Simulation summary

pseudomorphic Os/Pd(111) by r2SCAN+rVV10 → biaxial coherency strain relative to the film's own unstrained hexagonal close-packed (0001) plane (positive in tension) 0.7 %
4H-CSi in P6<sub>3</sub>mc, magnesium-for-silicon substitution next to a carbon self-interstitial, 4H polytype, charge -2, Cs symmetry, local vibrational mode: the 3rd highest of 3, in a phonon gap by r2SCAN (remark: its lab check passed, but had no case like this) → ω<sub>harm</sub> 666 cm⁻¹, harmonic LVM frequency (defect carbon as ¹³C instead of ¹²C) 662 cm⁻¹
reaction Ru(EtCp)* + O* → Ru(cyclo[C(CH2CH3)CCHCHCH])* + OH* on Ru(10-15) by harmonic transition-state theory on optB88-vdW//rev-vdW-DF2 (remark: the same calculation in rev-vdW-DF2 missed its lab check on barriers; the barrier may be far too high, as the path may not begin at the reactant's lowest pose) → common logarithm of the rate constant of the forward reaction in s⁻¹ per site, at 200 °C and unit coverages -2.4, common logarithm of the rate constant of the forward reaction in s⁻¹ per site, at 300 °C and unit coverages 0.4, common logarithm of the rate constant of the forward reaction in s⁻¹ per site, at 400 °C and unit coverages 2.3, log10 of the backward rate constant in site⁻¹ s⁻¹ at 300 °C and unit coverages 4.4
quartz (O<sub>2</sub>Si) in P3<sub>2</sub>21, fluorine at an interstitial site next to hydrogen at an interstitial site, charge 0, C1 symmetry, local vibrational mode: the highest of 3, mainly a stretch of O-H by r2SCAN → deuterium isotopic shift Δν in the harmonic approximation (D substituted for the defect H) -997.7 cm⁻¹, H/D wavenumber ratio in the harmonic approximation on deuteration of the defect 1.373, change in harmonic vibrational frequency on ¹⁸O labelling of one ¹⁶O lying 0.97 Å from the H of the defect -12.0 cm⁻¹
SiH<sub>2</sub>Cl_ad → SiH<sub>2</sub>_ad + Cl_ad on TiSi<sub>2</sub>(021) (C49 phase, Si termination, axes b > c > a) by rev-vdW-DF2 (remark: not checked against measurements) → energy of reaction with all species adsorbed separately -0.33 eV
HfO<sub>2</sub> in the tetragonal P42/nmc phase with 6.25% lanthanum and 3.12% molybdenum substitution on the cation sublattice, unstressed, disorder represented by a single Hf<sub>29</sub>La<sub>2</sub>MoO<sub>64</sub> quasirandom cell by PBEsol (remark: not checked against measurements; the tetragonal cell is distorted, and is tetragonal only on average) → min(a<sub>pc</sub>, b<sub>pc</sub>, c<sub>pc</sub>) 5.099 Å, intermediate-length cell edge in the pseudocubic setting 5.108 Å, largest of the three pseudocubic cell lengths 5.176 Å
InGaZnO<sub>4</sub> in a low-density amorphous state at 4.75 g/cm³, O atom (bonded to 2 In and 1 Zn; 3.95 Å from the defect) at an O vacancy holding one H (charge -1; as H on metal; the missing O was bonded to 1 In, 1 Ga and 1 Zn; nearest metals Zn at 1.6 Å, Ga at 2.0 Å, In at 2.5 Å, Ga at 3.2 Å and Zn at 3.7 Å) by r2SCAN (remark: such values missed their lab check; a learned potential made the glass; metals trap two of the electrons, and in HSE06 such forms are almost never as stable as charge +1) → ¹⁷O quadrupolar coupling constant C_Q 4.58 MHz, asymmetry parameter η of the electric field gradient tensor 0.41
W-substituted TaSi<sub>2</sub>(10-12) (Si-terminated, one Si → W, site depth 0.4 Å) by rev-vdW-DF2 (remark: this method missed its lab check on pure metals) → energy to replace one silicon atom with tungsten using the elemental solids as reservoirs 2.84 eV, seg. energy (ref. like site at depth 4.2 Å, negative favors this site) 0.51 eV
fluorinated wurtzite ZnO(10-10), with 11.9 F per nm², Cl atom (bonded to 2 Zn of the surface) of reacted HfCl4 (split into Cl3Hf (on F, O and Zn) and Cl (on Zn)), 0.75 nm⁻² coverage by PBEsol ΔSCF on r2SCAN+rVV10 geometries (remark: its lab check passed, but had no case like this; the surface is metastable, as it has a lower form; other products may be lower) → binding energy E<sub>b</sub> of the chlorine 2p3/2 level with respect to the vacuum level of the surface without adsorbates (calibrated to one measured line) 205.45 eV
SiCl<sub>3</sub>OH* on mixed Ru/Si-terminated RuSi(110) (CsCl structure) by rev-vdW-DF2 → change in zero-point vibrational energy (ZPVE) upon adsorption 0.01 eV, sum of net atomic Bader charges over the adsorbate -0.02 e, ΔΦ<sub>ads</sub> at an area of 0.97 nm² per adsorbate -0.38 eV, highest harmonic wavenumber of the adsorbate 3352 cm⁻¹
Ga-doped wurtzite Al<sub>0.75</sub>Sc<sub>0.25</sub>N with Ga on 8.33% of cation sites, single-domain (0001) epitaxial film, +2% biaxial strain, alloy modeled by one Al<sub>32</sub>Sc<sub>12</sub>Ga<sub>4</sub>N<sub>48</sub> SQS by r2SCAN (remark: not checked against measurements) → 33 component of the piezoelectric stress tensor e 2.64 C/m2, 31 component of the piezoelectric stress tensor e -0.59 C/m2, 15 component of the piezoelectric stress tensor e -0.13 C/m2, e<sub>31</sub>,f -2.11 C/m2
AsGa in F-43m, interstitial Li at the (110) antiphase boundary, after a lateral shift from the ideal structure, charge state +1 by HSE06 on r2SCAN geometries (VASP) (remark: not checked against measurements) → segregation energy at the lowest-energy site in the fault (negative = bound) 0.045 eV, E<sub>seg</sub> at the most stable site near the fault, negative for binding -0.013 eV